Calculated properties

Task: estimate the HSE06+D3(BJ) result for a S-for-Br substitution (site 1 of 2) in triclinic SbBrCl3 in P1 (on 1 of 6 sublattice sites) (remark: doubtful).
Answer: computed widest band gap in the vicinity of the Fermi level 1.968 eV

Task: estimate the r2SCAN result for a neutral vacancy on the Ag sublattice (next to 10 Ag and 2 Cr) in tetragonal CrAg8 in I4/mmm (27-atom simulation cell).
Answer: mean radial displacement of the defect's first coordination shell (positive outward) -0.031 angstrom and maximum change in position of a host atom 0.047 angstrom